Simulation summary

Compound & Symmetry & System & Theory & Remark & Result \\
\hline
cubic Ag$_3$VTe$_4$ & P$\bar{4}$3m & +2% isotropic strain within the (110) plane & AM05 & - & cell volume per atom 32 Å^3/atom \\
hexagonal NbRuCu & P6$_3$/mmc & with the lattice vectors of NbRuIr & HISS+SOC & - & electronic density of states near the Fermi level (within about 0.2 eV) 0.453 states/eV per atom \\
tetragonal Rb$_3$CdH$_5$ & I4/mcm & +0.8% isotropic strain within the (001) plane & DFT-r2SCAN & - & low-frequency dielectric constant 8 \\
SrIrZn2 & R3m & - & SevenNet-l3i5 (machine-learned potential) & - & Hill-averaged shear modulus G$_H$ 18.55 GPa; Young's modulus (Voigt–Reuss–Hill average) 50.75 GPa; elastic tensor component C$_{11}$ 137.8 GPa; elastic tensor component C$_{12}$ 79.08 GPa; elastic tensor component C$_{13}$ 26.18 GPa; elastic tensor component C$_{33}$ 82.03 GPa \\
TaIrGe & F-43m & +0.8% biaxial strain in the (110) plane & SevenNet-l3i5 (machine-learned potential) & - & cell volume per atom 18 Å^3/atom \\
monoclinic Ba$_3$SrHf$_2$Se$_8$ & C2 & - & DFT-r2SCAN & - & average distance from Se to the nearest atom 2.513 Å \\
rhombohedral In$_3$GaPSb$_3$ & R3m & at 1.5 GPa & DFT-PBEsol & - & softest optical mode frequency at q = 0 (negative if unstable) 25.89 cm⁻¹ \\
orthorhombic WReTeSe$_3$ & Pmn2$_1$ & - & DFT (LDA) & doubtful: it includes the strain energy of another functional's geometry & enthalpy of formation -0.2 eV/atom \\
Ca2MgTe3 & P-3m1 & - & DFT-PBEsol & - & directionally averaged hole effective mass (harmonic mean) 0.327 m₀; Hill-averaged shear modulus G$_H$ 25.74 GPa; Young's modulus (Voigt–Reuss–Hill average) 64.49 GPa; elastic tensor component C$_{11}$ 74.98 GPa; elastic tensor component C$_{12}$ 25.44 GPa \\
wurtzite InN & P63mc & -2.4% uniaxial strain along [11-20] & DFT (LDA) & - & softest optical mode frequency at q = 0 (negative if unstable) 81.11 cm⁻¹ \\
monoclinic Si$_2$Te$_3$S & C2 & - & DFT-HSE06 & - & theoretical E$_{gap}$ 2.0 eV \\
tetragonal Co$_2$AuCu & P4/mmm & - & DFT-HSE06 & - & enthalpy of formation -0.1 eV/atom \\
rhombohedral CsKBr$_2$ & R$\bar{3}$m & - & DFT-PBEsol & - & cell volume per atom 41 Å^3/atom \\
ScGe2GaSe5 & P3m1 & - & rVV10 & - & enthalpy of formation -0.7 eV/atom \\
orthorhombic ZrRu$_3$O$_8$ & Immm & - & DFT-HSE06 & doubtful: it includes the strain energy of another functional's geometry & enthalpy of formation -1.5 eV/atom \\
monoclinic Ba$_5$SrTe$_2$Se$_4$ & C2/m & - & DFT-r2SCAN & - & enthalpy of formation -2.3 eV/atom \\
SnSi4Ge3C2 & Imm2 & - & DFT-PBEsol & - & cell volume per atom 17 Å^3/atom \\
tetragonal Co$_2$Ni$_4$AlGe$_5$ & I4/mmm & - & r²SCAN+rVV10 & - & electronic density of states near the Fermi level (within about 0.4 eV) 0.395 states/eV per atom; spin polarization ratio near the Fermi energy -9.29 %; highest spin moment of any atom 0.964 Bohr magnetons \\
tetragonal CsRbAg$_2$Se$_2$ & P4mm & - & DFT-PBEsol & - & enthalpy of formation -0.6 eV/atom \\
triclinic Ga$_4$Se$_2$TeS$_3$ & P1 & - & DFT-HSE06 & - & theoretical E$_{gap}$ 1.6 eV \\
cubic ScPdAs & F$\bar{4}$3m & - & DFT-r2SCAN & - & directionally averaged hole effective mass (harmonic mean) 0.192 m₀; Hill-averaged shear modulus G$_H$ 42.31 GPa; Young's modulus (Voigt–Reuss–Hill average) 113.4 GPa; elastic tensor component C$_{11}$ 151.8 GPa; elastic tensor component C$_{12}$ 101.2 GPa \\
rhombohedral MgZn$_6$O$_7$ & R3m & - & DFT-r2SCAN & - & cell volume per atom 12 Å^3/atom \\
monoclinic Ag$_2$N$_2$C$_2$SO & Pm & - & TASK & - & electron band mass 0.71 m₀ \\
orthorhombic BaCu$_4$As$_2$ & Cmmm & +1.2% isotropic strain within the (100) plane & DFT-r2SCAN & - & longest center-to-vertex distance in the Ba coordination polyhedron 3.796 Å; lattice strain Δd/d$_0$ of the (100) planes -0.729 % \\